Computed values

Compound & Symmetry & Case & Theory & Remark & Result & measured \\
\hline
Na2H2P2O7·6H2O & C2/c & - & HSE06+D3 & - & atomic volume 9 Å^3/atom & - \\
tetragonal Ga$_{4}$GeSb$_{2}$Te & I$\bar{4}$2m, #121 & - & r²SCAN+rVV10 & - & mass density 5.49 g/cm³; E$_{hull}$ (compound itself excluded from the hull) 5 meV per atom; cohesive energy 3.25 eV per atom & - \\
ZrFe5Si3 & P63/m & double counting: fixed, bands: pbesol, kelvin: 600 & PBEsol+DMFT at 600 K with a fixed double counting & - & magnetic-ion character at the poorer band edge in DMFT, set to 0 if gapless or if a wide band determines the gap 0.00 % & - \\
Sr2BeO3 & C2/c & (001) surface & DFT-r2SCAN & may be polar & specific surface energy 1.5 J m-2 & - \\
TiNiSi-type MnNiSi & - & - & the RPA on formation and cohesion (on r²SCAN's orbitals) & from α-Mn & random-phase-approximation (RPA) formation energy -0.429 eV per atom & - \\
monoclinic HfTi$_{3}$O$_{8}$ & P2/c, #13 & double counting: following, bands: r2scan, kelvin: 600 & r²SCAN+DMFT at 600 K with no U on the anions & - & magnetic-ion character at the poorer band edge in DMFT, set to 0 if gapless or if a wide band determines the gap 0.00 % & - \\
Sr5FeMo4O15 & C2/m & - & DFT-r2SCAN & - & K$_{0}$ 180 GPa & - \\
orthorhombic ScTi$_{2}$N$_{2}$ & Immm, #71 & - & DFT-r2SCAN & - & magnetic moment 0.0 μ_B/atom & - \\
cotunnite-type SrH2 & Pnma & - & r²SCAN+rVV10 & - & magnetic moment 0.0 μ_B/atom & - \\
monoclinic La$_{6}$FeTl$_{2}$ & C2/m, #12 & (20$\bar{1}$) face, spin polarisation off & DFT-r2SCAN & - & specific surface energy 0.6 J m-2 & - \\
C15 LaOs$_{2}$ & - & - & DFT-r2SCAN & - & mass density 14.99 g/cm³; E$_{hull}$ (compound itself excluded from the hull) 86 meV per atom; cohesive energy 6.70 eV per atom; density of states at the Fermi level 1.07 per eV per atom & - \\
orthorhombic Na$_{4}$LiF$_{5}$ & Immm, #71 & (105) face & DFT-r2SCAN & - & specific surface energy 0.3 J m-2 & - \\
NaLaTiO4 & P4/nmm & - & DFT-r2SCAN & - & atomic volume 13 Å^3/atom & - \\
Bi2WO6 & Cmce & - & r²SCAN+U & - & computed electronic band gap 1.3 eV & - \\
cubic Nb$_{3}$Fe$_{20}$B$_{6}$ & Fm$\bar{3}$m, #225 & - & DFT-r2SCAN & - & atomic volume 11 Å^3/atom & - \\
monoclinic Mg$_{4}$VO$_{5}$ & C2/m, #12 & - & r²SCAN+U & - & magnetic moment 0.0 μ_B/atom & - \\
hexagonal LaCo$_{3}$CuC & P6/mmm, #191 & - & DFT-r2SCAN & - & maximum on-site magnetic moment 0.64 Bohr magnetons; net magnetization 0.05 T; Fermi-level spin polarization magnitude 18 %; energy of the lowest non-ferromagnetic order relative to the ferromagnetic state -15 meV per magnetic atom & - \\
Sr2Bi2S5 & Pnma & - & r²SCAN+rVV10 & - & atomic volume 26 Å^3/atom & - \\
monoclinic Zn$_{2}$Ge$_{2}$Sb$_{3}$P & C2, #5 & - & DFT-r2SCAN & - & elastic shear modulus 36 GPa; Young's modulus E 90 GPa & - \\
spinel Mg$_{2}$GeO$_{4}$ & - & - & the RPA on the bulk modulus (on r²SCAN's orbitals) & - & bulk modulus K calculated within the RPA 178 GPa & bulk modulus = 179 GPa (spinel, single crystal, 298 K, adiabatic) \\
schreibersite (Fe$_{3}$P) & - & - & DFT-r2SCAN & - & mass density 7.25 g/cm³; E$_{hull}$ (compound itself excluded from the hull) -25 meV per atom; cohesive energy 4.61 eV per atom; density of states at the Fermi level 0.49 per eV per atom & density = 7.11 g/cm³ (Fe3P type) \\
CsCl-type RuSi & Pm-3m & - & DFT-r2SCAN & - & mass density 8.67 g/cm³; E$_{hull}$ (compound itself excluded from the hull) 10 meV per atom; cohesive energy 6.13 eV per atom; density of states at the Fermi level 0.12 per eV per atom & density = 8.5 g/cm³ (β, B2) \\
orthorhombic FeNi$_{2}$B & Pnma, #62 & - & DFT-r2SCAN & - & maximum on-site magnetic moment 2.76 Bohr magnetons; net magnetization 1.01 T; Fermi-level spin polarization magnitude 39 %; energy of the lowest non-ferromagnetic order relative to the ferromagnetic state 33.9 meV per magnetic atom & - \\
LiF & Fm-3m & - & DFT-HSE06 & - & computed electronic band gap 11.7 eV & band gap = 13.7 eV (rock salt, mostly low-temperature values) \\
tetragonal CaNi$_{4}$B$_{4}$ & P4$_{2}$/n, #86 & - & DFT-r2SCAN & - & magnetic moment 0.0 μ_B/atom & - \\
orthorhombic NbCoSi & Pnma, #62 & - & DFT-r2SCAN & - & elastic shear modulus 141 GPa; Young's modulus E 352 GPa & - \\
tetragonal NbZn$_{2}$Ga & P4/mmm, #123 & - & DFT-r2SCAN & - & K$_{0}$ 140 GPa & - \\
monoclinic Ba$_{3}$Ge$_{4}$P$_{6}$ & P2$_{1}$/m, #11 & - & DFT-r2SCAN & - & magnetic moment 0.0 μ_B/atom & - \\
trigonal CaMg$_{2}$As$_{2}$ & P$\bar{3}$m1, #164 & - & diffusion Monte Carlo on cohesion (with LDA's fixed nodes) & - & DMC cohesive energy 3.29 eV per atom & - \\
tetragonal La$_{2}$Mn$_{2}$O$_{3}$Se$_{2}$ & I4/mmm, #139 & - & DFT-r2SCAN & - & magnetic moment 0.0 μ_B/atom & - \\
rhombohedral CaCN$_{2}$ & R$\bar{3}$m, #166 & - & DFT-HSE06 & - & computed minimum direct band gap 5.64 eV & - \\
tetragonal Pt$_{3}$Ge & I4/mcm, #140 & - & DFT-r2SCAN & - & computed electronic band gap 0.0 eV & - \\